DFT results

PBEsol on HSE06 geometries run on monoclinic ZrO2 in P21/c, Pb on Zr's site, charge +1, spin 1/2, about C1 symmetry, nucleus: Zr with 7 O at 2.08 to 2.23 Å, 2.08 Å from the atom with the most spin finished: CQ(⁹¹Zr) = -33.7 MHz, Voronoi atomic spin population ρ = -0.013 electrons
r2SCAN on HSE06 geometries run on ordered Hf₀.₅Zr₀.₅O₂ in Pc, no. 7, complex formed by a scandium-for-hafnium substitution and a fluorine-for-oxygen substitution (Sc_{Hf}–F_{O}), polar orthorhombic phase, Hf and Zr in alternate (001) planes, charge -1, spin 1/2, on the O site with 2 Hf and 1 Zr at a mean 2.11 Å, about C1 symmetry, nucleus: Zr with 7 O at 2.06 to 2.26 Å, 3.52 Å from the atom with the most spin (remark: not checked against measurements) finished: CQ(⁹¹Zr) = -22.1 MHz